First-principles data

PBEsol run on Ni2Si in Pnma, antisite disorder, chemical long-range order 0.74 on a scale from 0 for random to 1 for ordered (remark: a cell changed shape, which a film might not allow) finished: typical distance from Si to the nearest Si = 2.59 Å, typical distance from Si to the nearest Ni = 2.29 Å, typical distance from Ni to the nearest Ni = 2.44 Å
PBEsol run on Ti in P63/mmc, randomly placed Si atoms on Ti sites, 3.1 per 100 lattice sites finished: typical distance from Si to the nearest Si = 3.98 Å, typical distance from Si to the nearest Ti = 2.73 Å, typical distance from Ti to the nearest Ti = 2.80 Å
PBEsol run on ZrN in Fm-3m, randomly placed Si atoms on Zr sites, concentration 24% on the zirconium sublattice, 12.0 per 100 sites overall (remark: the lattice partly rebuilt itself on relaxing) finished: typical distance from Si to the nearest Si = 2.88 Å, typical distance from Si to the nearest Zr = 2.88 Å, typical distance from Si to the nearest N = 1.78 Å, typical distance from Zr to the nearest Zr = 3.09 Å, typical distance from Zr to the nearest N = 2.22 Å, typical distance from N to the nearest N = 2.75 Å
PBEsol run on RuSi in Pm-3m, randomly placed Ru atoms on Si sites, concentration 12% on the silicon sublattice, 6.1 per 100 sites overall finished: typical distance from Si to the nearest Si = 2.86 Å, typical distance from Si to the nearest Ru = 2.44 Å, typical distance from Ru to the nearest Ru = 2.68 Å
PBEsol run on V3Si in Pm-3n, antisite disorder, long-range order parameter 0.75, where 1 is ordered and 0 random finished: typical distance from Si to the nearest Si = 2.69 Å, typical distance from Si to the nearest V = 2.55 Å, typical distance from V to the nearest V = 2.32 Å
PBEsol run on TiC in Fm-3m, randomly placed Si atoms on Ti sites, concentration 6% on the titanium sublattice, 2.9 per 100 sites overall finished: typical distance from Si to the nearest Si = 4.55 Å, typical distance from Si to the nearest Ti = 3.02 Å, typical distance from Si to the nearest C = 2.08 Å, typical distance from Ti to the nearest Ti = 3.02 Å, typical distance from Ti to the nearest C = 2.14 Å, typical distance from C to the nearest C = 3.02 Å
PBEsol run on amorphous YSi, melt-quenched (remark: a learned potential made the glass) finished: typical distance from Si to the nearest Si = 2.42 Å, typical distance from Si to the nearest Y = 2.82 Å, typical distance from Y to the nearest Y = 3.38 Å
PBEsol run on W5Si3 in I4/mcm, randomly placed W vacancies, 6.2 per 100 lattice sites, or 10% of the W sites finished: typical distance from Si to the nearest Si = 3.14 Å, typical distance from Si to the nearest W = 2.50 Å, typical distance from W to the nearest W = 2.69 Å
PBEsol run on Mo5Si3 (amorphous), quenched from the melt (remark: a learned potential made the glass) finished: typical distance from Si to the nearest Si = 2.55 Å, typical distance from Si to the nearest Mo = 2.46 Å, typical distance from Mo to the nearest Mo = 2.64 Å
PBEsol run on Ta in Im-3m, randomly placed Si atoms on Ta sites, concentration of 6.0 per 100 host sites finished: typical distance from Si to the nearest Si = 3.76 Å, typical distance from Si to the nearest Ta = 2.73 Å, typical distance from Ta to the nearest Ta = 2.80 Å
PBEsol run on TiSi in Pnma, randomly placed Si vacancies, concentration 12% on the silicon sublattice, 6.2 per 100 sites overall finished: typical distance from Si to the nearest Si = 2.37 Å, typical distance from Si to the nearest Ti = 2.53 Å, typical distance from Ti to the nearest Ti = 3.12 Å
PBEsol run on W36Si24N40 (amorphous), quenched from the melt (remark: a learned potential made the glass) finished: typical distance from Si to the nearest Si = 2.66 Å, typical distance from Si to the nearest W = 2.55 Å, typical distance from Si to the nearest N = 1.78 Å, typical distance from W to the nearest W = 2.69 Å, typical distance from W to the nearest N = 2.02 Å, typical distance from N to the nearest N = 2.63 Å
PBEsol run on PtSi in Pnma, randomly placed Si vacancies, 6.0 per 100 lattice sites, or 12% of the Si sites (remark: the perfect host distorts too; a cell changed shape, which a film might not allow) finished: typical distance from Si to the nearest Si = 2.79 Å, typical distance from Si to the nearest Pt = 2.39 Å, typical distance from Pt to the nearest Pt = 2.80 Å
PBEsol run on ZrSi (amorphous), quenched from the melt (remark: a learned potential made the glass) finished: typical distance from Si to the nearest Si = 2.45 Å, typical distance from Si to the nearest Zr = 2.66 Å, typical distance from Zr to the nearest Zr = 3.10 Å
PBEsol run on amorphous Ir65Si35, melt-quenched (remark: not fully relaxed; a learned potential made the glass) finished: typical distance from Si to the nearest Si = 2.83 Å, typical distance from Si to the nearest Ir = 2.36 Å, typical distance from Ir to the nearest Ir = 2.69 Å
PBEsol run on Cr3Si in Pm-3n, randomly placed Cr atoms on Si sites, concentration 25% on the silicon sublattice, 6.2 per 100 sites overall finished: typical distance from Si to the nearest Si = 3.86 Å, typical distance from Si to the nearest Cr = 2.49 Å, typical distance from Cr to the nearest Cr = 2.23 Å
PBEsol run on Ta2N in P-3m1, randomly placed Si atoms on Ta sites, concentration 9% on the tantalum sublattice, 6.1 per 100 sites overall (remark: many defects may have changed form on relaxing; a cell changed shape, which a film might not allow) finished: typical distance from Si to the nearest Si = 3.52 Å, typical distance from Si to the nearest N = 2.51 Å, typical distance from Si to the nearest Ta = 2.58 Å, typical distance from N to the nearest N = 2.98 Å, typical distance from N to the nearest Ta = 2.13 Å, typical distance from Ta to the nearest Ta = 2.93 Å
PBEsol run on Ta2Si in I4/mcm, randomly placed Si atoms on Ta sites, concentration 9% on the tantalum sublattice, 6.2 per 100 sites overall finished: typical distance from Si to the nearest Si = 2.48 Å, typical distance from Si to the nearest Ta = 2.59 Å, typical distance from Ta to the nearest Ta = 2.82 Å
PBEsol run on HfSi in Pnma, randomly placed Si vacancies, concentration 12% on the silicon sublattice, 6.2 per 100 sites overall finished: typical distance from Si to the nearest Si = 2.42 Å, typical distance from Si to the nearest Hf = 2.66 Å, typical distance from Hf to the nearest Hf = 3.27 Å
PBEsol run on RhSi in Pnma, randomly placed Rh atoms on Si sites, concentration 6% on the silicon sublattice, 3.0 per 100 sites overall (remark: a cell changed shape, which a film might not allow) finished: typical distance from Si to the nearest Si = 2.65 Å, typical distance from Si to the nearest Rh = 2.39 Å, typical distance from Rh to the nearest Rh = 2.82 Å